Calculated properties

According to LDA, tetragonal Ba1 Cs2 F2 Sr1 Te2 in P4mm, no. 99 (remark: doubtful: the cell and its end members may not have kept one structure) has an E_mix (ref. CsBaTeF and CsSrTeF, both P4/nmm) of 5.070 meV per atom.